We ran GGA-PBEsol on Sb incorporated on the Cd sublattice (site 2 of 2) in Zn3HgCd2Se6 (P3m1) (25% Sb) (remark: doubtful) and found that its cell spin magnetic moment is 0.280 Bohr magnetons and its largest atomic spin magnetic moment is 0.069 Bohr magnetons.

When In incorporated on the Al sublattice (8-fold site) in Al2Co2Ir2MnHf (P-4m2) (1 in 8) is calculated with r²SCAN, the energy of substitution is 1.8 eV.

When the (110) surface of ordered PbS0.2Se0.4Te0.4 (I4mm) (8.8 Å film) is calculated with GGA-PBEsol, the surface energy σ is 0.3 J/m^2.

We ran HSE on a thin (110)-oriented layer of NiPtFe4 (about 8 Å thick (on the ordered crystal's own axes), with Ru for the outermost Fe) (remark: doubtful) and found that its work function φ is 5.1 eV.

When the (010) surface of WV9 (P21/m) (4.2 Å film) is calculated with r2SCAN+SOC, the work function φ is 4.7 eV.

We ran r²SCAN on a neutral Li interstitial defect in InCd2Sc3O8 (Cm) (28-atom cell) and found that its maximum atomic displacement in the host lattice is 0.250 Å.

We ran HSE on a neutral H interstitial defect in InScTe2 (R3m) (28-atom cell, from the pure elements) (remark: doubtful: it includes the strain energy of another functional's geometry) and found that its formation energy E_f is 0.6 eV.

We ran OFR2 on Re8W4TiTa (Amm2) (remark: doubtful: it includes the strain energy of another functional's geometry) and found that its mixing enthalpy with respect to I4mm TiW2Re4 and I4mm TaW2Re4 is -4.019 meV/atom.

When the (110) surface of Cu2NiFe (P4mm) (7.1 Å film) is calculated with r²SCAN, the surface energy σ is 2.0 J/m^2.

When Ca10N4SeS3 (P1) is calculated with GGA-PBEsol (remark: doubtful), the directionally averaged hole effective mass (harmonic mean) is 1.594 m_0.

When the (100) surface of Ag3Au4Pd (I4/mmm) (8.1 Å film) is calculated with r²SCAN, the surface energy σ is 1.1 J/m^2.

When Al2BaB2O7 (R32) is calculated with AM05 (remark: doubtful: it includes the strain energy of another functional's geometry), the E_form is -2.9 eV/atom.

When a neutral missing Mg atom in Ga2MgCa5 (Fmmm) (32-atom cell) is calculated with r2SCAN+rVV10+SOC, the density of states N(E) averaged over approximately EF ± 0.4 eV is 0.820 states/eV per atom.

We ran PET-OMat-S+D3(BJ) (machine-learned potential) on ScSiTe3 (P-31m) and found that its lowest zone-centre optic mode frequency (negative when imaginary) is 55.56 cm^-1.

We ran rev-vdW-DF2 on CuAg3Br2Cl6 (Cm) and found that its E_form is -0.5 eV/atom.

We ran r²SCAN on Zn incorporated on the Li sublattice (10-fold site) in Li4OBr2 (I4/mmm) (1 in 36) and found that its cell spin magnetic moment is 1 Bohr magnetons and its largest atomic spin magnetic moment is 0.191 Bohr magnetons.